DFT results

Within DFT-r2SCAN, ThHfN2 in R-3m is found to have a shear modulus μ of 144 GPa and a Young's modulus E of 353 GPa.